Simulation summary

PET-OMat-S (machine-learned potential) run on V2IrRh (#65), 2/2 superlattice finished: energy of formation = -0.45 eV/atom
r2SCAN meta-GGA run on Hf6SnGeN2 (C2/m), 2 + 2 superlattice finished: energy of formation = -1.15 eV/atom
HSE06 hybrid DFT run on ZrPtSi2 (#63) finished: energy of formation = -0.95 eV/atom
DFT (PBEsol) run on Nb2B3 (#63) finished: energy of formation = -0.84 eV/atom
r2SCAN meta-GGA run on Ir2Ni3 (#139) (remark: doubtful: it includes the strain energy of another functional's geometry) finished: energy of formation = 0.07 eV/atom
DFT-LDA run on AlB2-type vanadium diboride (remark: doubtful: it includes the strain energy of another functional's geometry) finished: energy of formation = -0.79 eV/atom; vs measured: formation enthalpy = -203.67 kJ/mol (298 K)
HSE06 hybrid DFT run on NaLiPbGeBr3Cl3 (#146), 2/2 superlattice finished: energy of formation = -1.27 eV/atom
DFT (PBEsol) run on LuTaN2 (P63/mmc) finished: energy of formation = -1.71 eV/atom